Simulation summary

A (010)-oriented surface of orthorhombic HfGeO4 in Cmmm, #65 (slab thickness = 13.4 Å) was studied in HSE06@PBE, where its IP equals 8.70 eV.